## Hf2ZrNbO8 (space group Pmm2), +1% uniaxial strain along [100]
r²SCAN results
computed energy gap: 0.0 eV

## magnesium cadmium zinc telluride (MgCd₂ZnTe₄) (space group No. 82)
HSE06@PBE results
computed minimum direct energy gap: 1.814 eV

## Y3Sc3FeSb2 (space group Amm2), +2% uniaxial strain along [010], other dimensions held
PBEsol results
mean density of states in a window of roughly ±0.2 eV centred on E_F: 1.058 states/eV per atom
ΔE vs. the undeformed cell: 2.990 meV per atom
uniaxial stress (tension positive): 2.057 GPa

## Fe2 Os1 P10 Si2 (space group No. 2)
PBE results
computed E_CBM − E_VBM over the mesh k-points only (may exceed the true E_g, taken as 0 if below 0.1 eV): 0.00 eV